DFT results

Calculations on TiTaCu5Pt (#25) ((001) in-plane biaxial strain of -1.2%) with WC yield an average DOS within approximately ±0.2 eV of the Fermi level of 0.675 states/eV per atom. Calculations on YTi2B2 (#139) (in the LaTi2B2 lattice) with TM yield an average DOS within approximately ±0.2 eV of the Fermi level of 0.905 states/eV per atom.